Computed values

Crystal  Symmetry  Case  Theory  Remark  Result
tetragonal MgSc₂Co  P4/mmm, no. 123  Zr replacing Sc, 1 in every 16 substituted  r2SCAN+rVV10  doubtful: it includes the strain energy of another functional's geometry  substitution energy E_sub 0.32 eV
Mg2CoZn3  R-3m  neutral Mg vacancy, 24-atom cell  DFT (PBEsol)  -  density of states N(E) averaged over approximately EF ± 0.4 eV 0.491 states/eV per atom
tetragonal Y₂Pt₃PdGa₄  P-4m2, no. 115  neutral Pt vacancy defect (4-fold site), 30-atom host supercell  vdW-DF2  -  density of states N(E) averaged over approximately EF ± 0.4 eV 0.574 states/eV per atom
cubic Fe₁₃Si₃  Pm-3m, no. 221  neutral Fe vacancy defect (site 4 of 4), 32-atom host supercell  DFT (PBEsol)  -  largest atomic spin magnetic moment 2.474 Bohr magnetons
orthorhombic Al₅As₃Sb₂  Imm2, no. 44  (100) facet, 8.3 Å slab  DFT (PBEsol)  -  surface energy 0.69 J/m2
hexagonal YAlCO  P6₃mc, no. 186  As replacing C, 1 in every 8 substituted  r2SCAN+D3(BJ)-ATM  -  substitution energy E_sub 0.38 eV
trigonal RbK₃Na₂As₂  P3m1, no. 156  -  DSH  -  computed widest band gap in the vicinity of the Fermi level 1.152 eV; computed energy separation between the highest filled and lowest empty states 1.152 eV
tetragonal CaMgIn  P4/nmm, no. 129  (100) facet, 17.8 Å slab  BEEF-vdW  -  work function 3.53 eV
tetragonal MgBePb₂P₄  I-4, no. 82  -  DFT (PBEsol)  -  bulk modulus B0 61 GPa
CoAl3  P63/mmc  (0001) surface, 7.5 Å film  rVV10  -  work function 3.72 eV
tetragonal Y₂CrAgC  P4/mmm, no. 123  neutral Ag vacancy defect, 30-site supercell, all Δμ = 0 relative to the elemental phases  r2SCAN meta-GGA  -  formation energy 1.62 eV
tetragonal HfNbSn  I4/mmm, no. 139  -  DFT (PBEsol)  -  elastic stiffness c33 256.9 GPa; elastic stiffness c44 34.24 GPa; Hill-averaged Poisson ratio 0.374
monoclinic Y₂RhSn  P2₁/m, no. 11  (010) facet, 5.8 Å slab  r2SCAN+SOC  -  work function 3.32 eV
orthorhombic Cu₂SiS₃  Imm2, no. 44  (100) facet, 10.9 Å slab  PET-OMat-S+D3(BJ) (machine-learned potential)  -  surface energy 0.54 J/m2
orthorhombic IrNi₅Cu₂  Immm, no. 71  -  DFT-LDA  doubtful: the smearing may have much effect on the result  largest atomic spin magnetic moment 0.003 Bohr magnetons
Ba3Pd7Ag2  C2/m  In substituting for Ag, 1 in 6  r2SCAN-L  -  density of states N(E) averaged over approximately EF ± 0.4 eV 0.310 states/eV per atom